First-principles data

## amorphous In-Ga-Zn oxide (In:Ga:Zn = 3:2:1), In atom (bonded to 6 O; 3.88 Å from the defect) at an O vacancy with one H 2.3 Å away (charge -1; as H on metal; the missing O was bonded to 2 In and 2 Ga; the metals nearest to the vacant site are In at 1.8 Å, Ga at 2.2 Å, In at 2.4 Å, Ga at 2.4 Å and In at 2.8 Å)
r2SCAN results
remark: such values missed their lab check, which had only other elements; a learned potential made the glass; metals trap two of the electrons, and in HSE06 such forms are almost never as stable as charge +1
¹¹⁵In C_Q: 248 MHz
quadrupole asymmetry parameter η: 0.62

## amorphous In-Zn-O with In:Zn = 2:1, In atom (bonded to 6 O at 2.09 to 2.40 Å), defect-free, melt-quenched sample 6
HSE06 on r2SCAN geometries results
remark: such values missed their lab check, which had only other elements; a learned potential made the glass
¹¹⁵In C_Q: -286 MHz

## amorphous In-Ga-Zn-O (In:Ga:Zn = 1:4:1), In atom (bonded to 5 O; 2.41 Å from the defect) at interstitial H (charge -1; as a hydroxyl; nearest metals Ga at 2.4 Å, In at 2.4 Å, Ga at 2.5 Å, Zn at 2.6 Å and Ga at 2.7 Å)
r2SCAN results
remark: such values missed their lab check, which had only other elements; a learned potential made the glass; metals trap two of the electrons, and in HSE06 such forms are almost never as stable as charge +1
¹¹⁵In C_Q: 217 MHz
quadrupole asymmetry parameter η: 0.75

## amorphous In-Ga-O with In:Ga = 1:5, In atom (bonded to 6 O; 3.68 Å from the defect) at an O vacancy holding one H (charge +1; as H on metal; the missing O was bonded to 3 Ga; nearest metals Ga at 1.7 Å, Ga at 2.1 Å, Ga at 2.2 Å, Ga at 3.4 Å and Ga at 3.6 Å)
HSE06 on r2SCAN geometries results
remark: such values missed their lab check, which had only other elements; a learned potential made the glass; the structure isn't a minimum in HSE06
¹¹⁵In C_Q: 94 MHz

## amorphous In-Zn-O with In:Zn = 5:1, In atom (bonded to 6 O; 3.35 Å from the defect) at an O vacancy holding two H (charge 0; as two H on metals; the missing O was bonded to 3 In; nearest metals In at 2.0 Å, In at 2.3 Å, In at 2.5 Å, Zn at 2.9 Å and In at 3.4 Å)
LAK on r2SCAN geometries results
remark: such values missed their lab check, which had only other elements; a learned potential made the glass
¹¹⁵In C_Q: -157 MHz

## amorphous In-Ga-O with In:Ga = 1:1, In atom (bonded to 5 O; 3.39 Å from the defect) at an O vacancy with one H 3.0 Å away (charge +1; as H on metal; the missing O was bonded to 2 In and 2 Ga; the metals nearest to the vacant site are In at 2.2 Å, Ga at 2.4 Å, Ga at 2.4 Å, In at 2.8 Å and Ga at 3.4 Å)
LAK on r2SCAN geometries results
remark: such values missed their lab check, which had only other elements; a learned potential made the glass
¹¹⁵In C_Q: -170 MHz

## amorphous In-Ga-Zn-O (In:Ga:Zn = 2:1:3), In atom (bonded to 5 O; to 6 O without the defect; 2.54 Å from the defect) at an O vacancy (charge 0; the missing O was bonded to 3 In and 1 Zn; nearest metals In at 1.9 Å, Zn at 2.3 Å, In at 2.4 Å, In at 2.5 Å and Zn at 2.8 Å)
HSE06 on r2SCAN geometries results
remark: such values missed their lab check, which had only other elements; a learned potential made the glass; it may ionize in a larger cell
¹¹⁵In C_Q: 252 MHz

## amorphous In-Ga-Zn-O (In:Ga:Zn = 1:2:1), In atom (bonded to 5 O; to 6 O without the defect; 2.24 Å from the defect) at an O vacancy holding one H (charge +1; as H on metal; the missing O was bonded to 2 In, 1 Ga and 1 Zn; nearest metals Zn at 2.0 Å, In at 2.2 Å, In at 2.3 Å, Ga at 2.5 Å and In at 3.3 Å)
r2SCAN results
remark: such values missed their lab check, which had only other elements; a learned potential made the glass
¹¹⁵In C_Q: 273 MHz
quadrupole asymmetry parameter η: 0.53